- vacuum-separated Hf0.5Zr0.5O2 (001) slab containing 2 cation planes and constructed from the tetragonal structure (space group P42/nmc), orientation given in the axes of a 3.6 × 3.6 × 5.2 Å cell, Hf planes alternating with Zr planes, 2 H2O per surface, in-plane cell area 26 Å²: LDA on r2SCAN+rVV10 geometries (remark: not checked against measurements; the film left that phase as it relaxed, and what it became depends on the search; sensitive to the arrangement of H) magnitude of the difference between its faces' vacuum levels 0.01 eV
- vacuum-separated HfO2 (010) slab containing 6 cation layers and constructed from the monoclinic structure (space group P21/c), with 2 adsorbed H2O per face in a 26 Å² surface unit cell: HSE06 on r2SCAN+rVV10 geometries (remark: not checked against measurements; sensitive to the arrangement of H) magnitude of the difference between its faces' vacuum levels 0.00 eV, change in ionisation energy from the bare film (from the bulk band edge, mean of both faces) -2.33 eV
- isolated slab of 6 cation layers cleaved from bulk brookite TiO2 parallel to (100), reference cell for hkl: 9.2 × 5.4 × 5.1 Å, adsorbate loading per face: 1 HF per 28 Å²: LDA on r2SCAN+rVV10 geometries (remark: not checked against measurements; sensitive to the arrangement of H) magnitude of the difference between its faces' vacuum levels 0.00 eV
- vacuum-separated ZrO2 (110) slab containing 6 cation planes and constructed from the tetragonal structure (space group P42/nmc), reference cell for hkl: 3.6 × 3.6 × 5.2 Å, adsorbate loading per face: 4 H2O per 26 Å²: r2SCAN+rVV10 (remark: not checked against measurements; some molecules are loosely bound and turn easily; sensitive to the arrangement of H) magnitude of the difference between its faces' vacuum levels 0.00 eV, change in ionisation energy from the bare film (from the bulk band edge, mean of both faces) -1.38 eV
- free-standing rs-MgO(100) (bulk space group Fm-3m, thickness of 8 cation layers), 2×2 surface unit cell, area 35 Å², H2O adsorbed on both sides, 1 on each: PBEsol on r2SCAN+rVV10 geometries (remark: not checked against measurements; sensitive to the arrangement of H) magnitude of the difference between its faces' vacuum levels 0.00 eV